Calculated properties

* Im-3m Nb(110) on I-4 ZnAl2Se4(100): r2SCAN+rVV10 with HSE06 band edges (remark: this method failed a lab check: a barrier's change between two metals on one substrate) electron Schottky barrier 1.55 eV, hole Schottky barrier 1.68 eV
* LaAlO3 (0001) [R-3c]/WS2 (0001) [P6_3/mmc] interface: r2SCAN+rVV10 work of separation 0.365 J m⁻², shortest interatomic distance across the interface 2.93 Å, interface dipole potential -0.110 eV